## reaction Ni(Me-amd)2(g) + 2/3 Si3H8(g) → NiSi2(s) + 2 CH3NC(CH3)NCH2(g) + 11/3 H2(g), Me-amd: N,N'-dimethylacetamidinate
ωB97M(2) with measured sublimation enthalpies and rev-vdW-DF2's formation energy of the solid results
remark: the same calculation in ωB97M-V missed its lab check
heat of reaction at 298 K (ΔH): 0.65 eV

## a-InGaZnO4 (cooling rate 3 K/ps), O atom (neighbours Ga at 1.85 Å (which has 4 O), Zn at 2.03 Å (4 O), Zn at 2.07 Å (4 O), Zn at 2.09 Å (4 O)), quenched sample no. 4, free of defects, convolved with a 1 eV broadening function, energies calibrated on the observed peak of ZnO
r2SCAN with a full core hole results
remark: not checked against measurements; a learned potential made the glass
O K-edge absorption intensity at the top of peak 1 of 2 (as a cross section): 1.28 Mb
σ_peak (O K-edge, 2nd of 2 peaks): 0.82 Mb

## amorphous TiO2 surface bearing 4.1 OH groups per nm², reaction [C2H5O]* + HfCl4 → Cl* + [C2H5O]HfCl3 at a full inhibitor layer of ethanol (bound by EtOH + OH* → C2H5O* + H2O; 4.1 per nm²), 1.46 nm² periodic slab, gas held at 10 Pa
transition-state theory on r2SCAN+rVV10 results
remark: not checked against measurements; a higher saddle may lie on the way; no saddle was found; one patch of a glass that a learned potential made; the adsorbed product is only the whole precursor, with a bridging ligand; the products lie above the transition state; with estimated vibrations
base-10 logarithm of the per-site net rate in s⁻¹ at 150 °C, assuming no competing reactions: -0.6
base-10 logarithm of the per-site net rate in s⁻¹ at 250 °C, assuming no competing reactions: 3.3
base-10 logarithm of the per-site net rate in s⁻¹ at 350 °C, assuming no competing reactions: 4.1

## gaseous WPhF5, name: pentafluoro(phenyl)tungsten
binary-encounter-Bethe (BEB) theory on Hartree-Fock orbitals with an ωB97M-V threshold results
remark: not checked against measurements; Hartree-Fock's electronic state may differ from DFT's
electron-impact total ionization cross section (TICS) at 10 eV: 0.0441 Å²
electron-impact total ionization cross section (TICS) at 12 eV: 0.612 Å²
electron-impact total ionization cross section (TICS) at 15 eV: 1.61 Å²
electron-impact total ionization cross section (TICS) at 20 eV: 4.11 Å²
electron-impact total ionization cross section (TICS) at 30 eV: 9.98 Å²
electron-impact total ionization cross section (TICS) at 50 eV: 16.0 Å²

## unimolecular gas-phase decomposition of MnI(CO)4 to MnI(CO)3 + CO
r2SCAN-D4//ωB97X-D3(BJ) results
remark: not checked against measurements; a ground state's spin is unsure
BDE(0 K): 1.35 eV

## WOCl4 + HI → W(OH)Cl4I (addition, gas phase)
transition-state theory with Eckart tunneling on PBE0-D3(BJ)//ωB97X-D3(BJ) results
remark: not checked against measurements; may be far slower at low pressure
log₁₀ of the second-order rate constant (cm³ molecule⁻¹ s⁻¹) in the infinite-pressure limit at 100 °C: -24.9
log₁₀ of the second-order rate constant (cm³ molecule⁻¹ s⁻¹) in the infinite-pressure limit at 200 °C: -22.5
log₁₀ of the second-order rate constant (cm³ molecule⁻¹ s⁻¹) in the infinite-pressure limit at 300 °C: -20.9
log₁₀ of the second-order rate constant (cm³ molecule⁻¹ s⁻¹) in the infinite-pressure limit at 400 °C: -19.8

## *CHOH → *CH + *OH on the Si-terminated (110) facet of Mo5Si3
optB88-vdW//rev-vdW-DF2 results
remark: not checked against measurements
Δ_rE for separately adsorbed species: -1.51 eV

## charge-compensated Sc-doped tetragonal HfO2 (P42/nmc) with Sc on 6.25% of cation sites and vacancies on 1.56% of O sites, stress-free, Hf30Sc2O63 SQS supercell, one configuration
hybrid DFT (HSE06) results
remark: not checked against measurements
calculated E_gap (counting any defect levels): 5.82 eV

## tetragonal BaTiO3 (space group P4mm), interstitial Mo
r2SCAN with HSE06 band edges results
remark: the perfect host is probably unstable at 0 K; a lower state may be missing; an unsure finite-size correction
no-phonon line energy for electron trapping by the defect in charge state +6: 1.72 eV
d_FC (electron capture, initial charge state +6): 0.94 eV
mean phonon energy E_ph for capture of an electron by the +6 charge state: 72 meV
lower bound on the Huang–Rhys factor S for electron capture in charge state +6: 13.0
classical ΔE_b for nonradiative electron capture at charge +6: 0.16 eV
300 K emission peak width (FWHM) for capture of a CBM electron by the +6 charge state: 0.65 eV

## interstitially dissolved F in the subsurface region of IrAl(110) terminated by Al and Ir, energetically most favourable site up to 2.15 Å into the slab, at 2.0 F atoms per square nanometre
r2SCAN+rVV10 on rescaled rev-vdW-DF2 geometries results
remark: the same calculation in rev-vdW-DF2 missed its lab check on pure metals; a whole plane shifted sideways, so it may depend on the slab's size; reference state: has an imaginary mode, so a lower structure may lie near
E_rel with respect to F_ads: 4.86 eV

## bare W(110), ordered monolayer of the phosphonic acid C6H6F9O3P (R-PO(OH)2 → RPO3H* + ½ H2, R = 1H,1H,2H,2H-perfluorohexyl), 3.54 molecules per nm², 1 per cell
BEEF-vdW on rev-vdW-DF2 geometries results
remark: this kind of calculation missed its lab check; such changes were mostly too negative
coating-induced work function change: -0.88 eV

## HfCp(NMe2)3 adsorbed on bare NiAl(110), coverage 1.08 per nm², intact
vdW-DF2 results
remark: the same calculation in r2SCAN+rVV10 missed its lab check
E_ad (negative values indicate attraction to the surface): -0.68 eV